At the r2SCAN+rVV10 level, K4PI (space group Pnma) shows a V/N of 38.0 Å³/atom.